Compound  Symmetry  Functional  Colour CIELAB (L*)  Colour CIELAB (a*)  Colour CIELAB (b*)  Colour CIELAB (C*)
BiLa5Sb4  R-3m  r2SCAN+rVV10  67  -1  -1  1
TiZnZr4  Cmmm  r2SCAN  81  -1  2  2
CaGa2LaPd4  P-6m2  r2SCAN  74  9  7  11
IrMg4Pd3  P4/mmm  r2SCAN  84  0.00  4  4
Y2CuAu  P21/m  r2SCAN  81  -1  16  16
BMnY  P4/nmm  r2SCAN+rVV10  71  4  5  7
antiperovskite CSc3Sn  -  r2SCAN  73  0.00  5  5
Al2GeTi  I4/mmm  r2SCAN  80  2  -2  3
Nb2Mo2C3  C2/m  r2SCAN  80  -2  4  4
Zr4IrPt  P4/mcc  r2SCAN  80  2  5  5
La2RuRh4B4  Fmmm  r2SCAN  78  0.00  7  7
NiPd3Se4  P4_2/m  r2SCAN  74  1  0.00  1
PdSnSe  Pca21  r2SCAN  79  2  1  2
AsSSb2Y4  P2/m  r2SCAN+rVV10  65  1  -1  2
CTeTi3  Cmcm  r2SCAN  74  2  4  5
C2CaRu2  I4/mmm  r2SCAN  68  -3  4  6
CoHfTa  Ima2  r2SCAN  81  1  4  4
CuHfZr4  P4/mmm  r2SCAN  80  2  3  3
In3Ni2Sc3  P-62m  r2SCAN  77  -3  2  3
La2Mg6Sc  P6/mmm  r2SCAN  86  -3  1  4
BaP2W2  I4/mmm  r2SCAN  72  0.00  -3  3
RhIr2Al8  Immm  r2SCAN  72  5  1  5
B4Ta2Ti  Immm  r2SCAN  77  0.00  4  4
Mg2ZrTi  P4mm  r2SCAN  84  0.00  -1  1